Compound; Symmetry; Case; Method; Remark; Result
CoNiGe; -; (10-10)-cut slab, roughly 11 angstroms thick, using the ordered phase's crystallographic axes; r²SCAN; doubtful; WF 4.6 eV
Pd2TeSe2S; P21; (100) surface, 18.3 Å film; PBEsol; -; surface formation energy 0.5 J m-2
Pd₆AuSn; P-6m2, hexagonal; -; BLYP; -; average DOS within approximately ±0.4 eV of the Fermi level 0.959 states/eV per atom
TiPo; P6₃/mmc, hexagonal; (10-10) surface, 6.5-Å-thick slab; HSE06; doubtful: it includes the strain energy of another functional's geometry; surface formation energy -0.1 J m-2
Sr₂Pb₄O₄Br₃Cl; P1, triclinic; -; HSE06; doubtful: it includes the strain energy of another functional's geometry; excess enthalpy over a mechanical mixture of C2/m SrPb₂O₂Cl₂ and C2/m SrPb₂O₂Br₂ 0.776 meV atom⁻¹
CdHg₄Se₃S₂; P1, triclinic; -; r²SCAN; -; calculated band-gap energy 0.0 eV
CdZn₄S₃Te₂; Imm2, orthorhombic; (010) surface, 4.1-Å-thick slab; HISS+SOC; -; calculated lowest direct band-gap energy E_dir 2.571 eV
YAl; Pm-3m; (110) surface, 12.6 Å film; LDA; doubtful: it includes the strain energy of another functional's geometry; surface formation energy 1.3 J m-2
ZrCoGe; P4/nmm, tetragonal; -; PET-OMat-S (machine-learned potential); -; B_0 151 GPa
Mg₂CdTe₃; Cc, monoclinic; (010) surface, 13.7-Å-thick slab; HSE06; -; EA 3.4 eV
Ba₃InSb₂O₉; P-3m1, trigonal; -; AM05; -; average DOS within approximately ±0.4 eV of the Fermi level 0.056 states/eV per atom
Cu2GeS3; Fdd2; (010) surface, 16.7 Å film; PBEsol; -; EA 4.7 eV
MnAgAl₂; P4/mmm, tetragonal; -; PBEsol; without LO-TO splitting; maximum zone-center phonon frequency (no LO-TO splitting) 327 cm^-1
ZrPd₅Ga; P4/mmm, tetragonal; neutral Pd on the Ga site, 28-atom supercell; PBEsol; -; average DOS within approximately ±0.4 eV of the Fermi level 0.472 states/eV per atom
Sr₃WO₆; R-3, rhombohedral; -; HSE06; -; "calculated largest energy gap near the Fermi level 4.699 eV; calculated energy gap between occupied and unoccupied states 4.699 eV"
Rh2O3(II)-type Al₂O₃; -; substitutional Mo impurity at the Al site, doped with 6.25% molybdenum; HSE06; -; "length of lattice vector a 7.051 Å; lattice parameter b 4.837 Å; c-axis length 4.969 Å; mean dopant-site bond length (CN = 6) 2.069 Å; volume change per atom 2.413 %"
RbCrVCl₆; P312, trigonal; (11-20) surface, 9.3-Å-thick slab; PBEsol; -; surface formation energy 0.3 J m-2
CaSn₂O₄; Imma, orthorhombic; substitutional Ga impurity at the Sn site (6-fold site), 1 of 8 replaced; SCAN+rVV10; doubtful: it includes the strain energy of another functional's geometry; substitutional energy 0.1 eV
La₆NO₅; C2/m, monoclinic; substitutional Sr impurity at the La site (site 1 of 2), 1 of 18 replaced; r²SCAN; -; average DOS within approximately ±0.4 eV of the Fermi level 0.401 states/eV per atom
BaCu₂Al; R-3m, rhombohedral; (10-10) surface, 6.2-Å-thick slab; MACE-MPA-0 (machine-learned potential); -; surface formation energy 0.9 J m-2
Hf₄BC₃; Pm-3m, cubic; neutral Hf vacancy (next to 6 C), 32-atom cell, μ_i = μ_i(pure element); MACE-MPA-0 (machine-learned potential); -; energy of formation 7.9 eV
In₂AlP₃; Cmc2₁, orthorhombic; (110) surface, 11.9-Å-thick slab; LDA; -; EA 4.1 eV
Ti₃CuGa₃; C2/m, monoclinic; (100) surface, 9.8-Å-thick slab; MS1; -; WF 3.8 eV
Mg7Sn; I4/mmm; Al substituting for Sn, 1 in 9; HSE06; -; substitutional energy 0.6 eV
CaTi2O4-type MgAl₂O₄; -; -; PBEsol+D3(BJ); -; calculated band-gap energy 5.1 eV
Mn₂FeAl; F-43m, cubic; neutral Al on the Mn site (next to 4 Fe and 4 Mn), 32-atom supercell; r2SCAN+rVV10; -; "average DOS within approximately ±0.4 eV of the Fermi level 0.843 states/eV per atom; spin polarization around the Fermi energy -46.71 %"
NbV₂; P6₃/mmc, hexagonal; (10-10) surface, 13.1-Å-thick slab; r2SCAN+SOC; -; average DOS within approximately ±0.2 eV of the Fermi level 1.012 states/eV per atom
Ge₃Sb₂Se₂Te₄; Cm, monoclinic; neutral Te vacancy (site 2 of 4), 33-atom supercell; optB86b-vdW; -; calculated energy gap between occupied and unoccupied states 0.000 eV
Ru₃Co₃Cu₂; Pmm2, orthorhombic; -; PET-OMat-S (machine-learned potential); -; mean atomic volume 12 Å3/atom
Zr₂N₂Te; P6₃/mmc, hexagonal; (11-20) surface, 5.5-Å-thick slab; r2SCAN+SOC; -; EA 4.8 eV
Ca₃Mg₄Y₂; P-3m1, trigonal; (10-10) surface, 9.5-Å-thick slab; MS-B86bl; -; average DOS within approximately ±0.2 eV of the Fermi level 1.105 states/eV per atom
LaYBC₂; I4mm, tetragonal; -; PBEsol; -; frequency of the lowest Γ-point optical mode (negative values denote imaginary frequencies) 114.3 cm^-1